1. diamond-cubic Ge (space group Fd-3m), In on Ge's site, charge -1: HSE In–Ge distance to the 4 nearest Ge neighbors 2.55 Å, In–Ge bond-stretching force constant (4 nearest Ge neighbours) 7.6 eV/Å²